Q: What does r2SCAN+rVV10 give for the band of the Si-O stretch of OH bonded to Si (mixed with the symmetric N-C stretch of CH3 bonded to N; the higher in wavenumber of 2 such; 2 modes per cell) at the reacting site after the step O-H* + Mo(NMe2)4 → O-Mo(NMe2)3* + HNMe2 on (101)-oriented alpha-cristobalite SiO2 with 4.9 Q3 Si-OH surface sites per nm² (in-plane cell area of 1.6 nm²) (remark: such values missed their lab check in r2SCAN+rVV10; the product may have lower forms)?
A: The mean harmonic wavenumber weighted by IR intensity is 958 cm⁻¹ and the harmonic frequency ω of the deuterated analog (D for H) is 907 cm⁻¹.